{"compound": "EuGd2Te4", "space_group": "Pnma", "system": "temperature: 300", "method": "DFT-r2SCAN", "Γ_4ph/Γ_total of heat-carrying phonons at 300 K (r2SCAN, BTE) [%]": 15.7, "mean free path above which phonons carry half of the heat at 300 K (Boltzmann transport, r²SCAN) [nm]": 9.9}
{"compound": "K₂HfO₃", "space_group": "P6₃/mcm", "system": "temperature: 300, mass of: K, mass: 156.0", "method": "Boltzmann equation in the hybrid HSE06, with K's mass set to 156", "κ_C/(κ_P + κ_C) at T = 300 K (phonon BTE, HSE06, mass substitution on one element) [%]": 8.78, "four-phonon scattering fraction for heat-carrying phonons at 300 K (BTE, HSE06, one element's mass changed) [%]": 9.3, "MFP above which phonons carry half of the heat at 300 K (HSE06 Boltzmann transport, mass of one element altered) [nm]": 17.1, "lattice thermal conductivity along the a axis at 300 K from the Boltzmann transport equation using HSE06, with the mass of one element altered [W/(m·K)]": 3.84, "b-axis lattice thermal conductivity κ_lat at 300 K with mass substitution on one element (HSE06, phonon BTE) [W/(m·K)]": 3.84, "c-axis lattice thermal conductivity κ_l at T = 300 K from Boltzmann transport with the HSE06 hybrid functional and a modified mass for one element [W/(m·K)]": 2.38}
{"compound": "CaMg₃O₄", "space_group": "Imm2", "method": "DFT-HSE06", "calculated minimum direct energy gap [eV]": 4.59}
{"compound": "ZrZnAl₂", "space_group": "P4/mmm", "method": "DFT-r2SCAN", "B_0 [GPa]": 112}
{"compound": "Na₃Sr₂TaO₆", "space_group": "C2/m", "method": "PBE0", "magnetization M [Bohr magnetons per atom]": 0.00}
{"compound": "Zn₂Si₂As₃P", "space_group": "C2", "method": "HSEsol", "enthalpy of formation [eV per atom]": -0.30}
{"compound": "Y3Bi2Te", "space_group": "I4/mmm", "method": "DFT-r2SCAN", "enthalpy of formation [eV per atom]": -1.28}
{"compound": "Al₂CS", "space_group": "I-42d", "method": "TASK", "calculated E_g,dir^TASK − E_g,fund^TASK [eV]": 0.00}
{"compound": "Pd5Al3", "space_group": "Pbam", "system": "(201) surface", "method": "DFT-r2SCAN", "surface energy γ [J/m^2]": 1.51}
{"compound": "LiAsTeO₆", "space_group": "P-31c", "system": "(0001) face", "method": "DFT-r2SCAN", "VBM depth below vacuum [eV]": 7.89}
{"compound": "WPd₂", "space_group": "Immm", "method": "DFT-PBEsol", "calculated density [g/cm^3]": 15.04, "signed distance to the hull of all other phases (positive above) [meV per atom]": -10, "N(E_F) [per eV per atom]": 0.58}
{"compound": "SrZnGe₂", "space_group": "Cmcm", "method": "r2SCAN with the coupling to phonons", "electronic heat capacity coefficient calculated with r2SCAN, after any correction for spin-orbit interaction [mJ/(mol K²)]": 4.23}
{"compound": "Al₂Si₂O₇", "space_group": "C2/c", "method": "DFT-r2SCAN", "fraction of the positive contribution to thermal expansion canceled by modes with negative Grüneisen parameters at 300 K (r2SCAN) [%]": 16, "direction-averaged CLTE at 300 K (full QHA with r2SCAN) [10⁻⁶/K]": 2.1}
{"compound": "LuBiO₃", "space_group": "R3c", "method": "DFT-HSE06", "calculated minimum direct energy gap [eV]": 4.44}
{"compound": "PbSnTeSe", "space_group": "R3m", "method": "Boltzmann equation in r2SCAN+rVV10", "average frequency-normalised phonon linewidth at 300 K (Boltzmann transport, r2SCAN) [%]": 10.09}
{"compound": "Gd₃ONSe₂", "space_group": "C2/m", "method": "DFT-HSE06", "calculated electronic band gap [eV]": 2.77}